First-principles data

compound; symmetry; case; theory; mean density of states in a window of roughly ±0.4 eV centred on EF [states/eV per atom]
ScHfRhZn; F-43m; neutral Hf-on-Zn antisite, 32-atom cell; r2SCAN meta-GGA; 0.709